Task: estimate the r2SCAN+rVV10 result for the reaction O-H* + HfCl4 → O-HfCl3* + HCl at a full inhibitor layer of butanethiol (bound by BuSH + OH* → C4H9S* + H2O; 5.5 per nm²), less one molecule per cell, on hydroxyl-covered wurtzite ZnO(0001) (bridging OH coverage 5.6 nm⁻²) (1.44 nm² cell) (remark: not checked against measurements; from a constrained structure, not a true saddle; the polar slab has an unscreened field; the top may be a constrained point on the way into the layer).
Answer: transition-state energy (relative to the separated reactants) -0.20 eV and shift of the transition-state energy by the inhibitor (inhibited less uninhibited surface, each at its best site) 2.66 eV

Task: estimate the rev-vdW-DF2//r2SCAN+rVV10 result for the reaction O-H* + HfCpCl3 → O-Hf(C5H5)Cl2* + HCl (HfCpCl3 = trichloro(cyclopentadienyl)hafnium) at a full inhibitor layer of acetylacetone (enol) (bound by Hacac + OH* → C5H7O2* + H2O; 3.3 per nm²) on a-HfO2 slab with 6.7 surface OH per nm² (1.19 nm² cell) (remark: not checked against measurements; a surface atom is drawn up, over an unknown barrier; an unconfirmed saddle; one patch of a glass that a learned potential made).
Answer: transition-state energy (relative to the separated reactants) 1.43 eV and shift of the transition-state energy by the inhibitor (inhibited less uninhibited surface, each at its best site) 2.38 eV

Q: What does HSE06-D3(BJ)//r2SCAN+rVV10 give for the reaction Ru(cymene)(chd·H)* + H2 → RuH(cymene)* + chd·H2 on AlN(0001), with NH2 on three in four of the top Al atoms and NH3 on the rest, carrying the product of N-H* + Ru(cymene)(chd) → N-Ru(cymene)(chd·H)* (1.00 nm² cell) (remark: not checked against measurements; a higher saddle may lie on the way; a lower path may exist; the polar slab has an unscreened field; the precursor's own reaction is doubtful)?
A: The transition-state energy (relative to the separated reactants) is 1.02 eV and the largest barrier from a minimum on the path itself is 0.20 eV.

Task: estimate the r2SCAN+rVV10 result for the reaction Mo(cht)(CO)2* + H2 → MoH(cht)(CO)2* + H* (with that H on an atom that held the fragment) on amorphous MoO3 with 4.1 OH per nm² (a model of molybdenum's native oxide), carrying the product of Mo(cht)(CO)3 → Mo(cht)(CO)2* + CO (1.46 nm² cell) (remark: not checked against measurements; a higher saddle may lie on the way; a lower path may exist; a spin crossing wasn't calculated; one patch of a glass that a learned potential made; the precursor's own reaction is doubtful; the reference surface relaxed to a lower form; the surface rearranged as it relaxed).
Answer: transition-state energy (relative to the separated reactants) 1.64 eV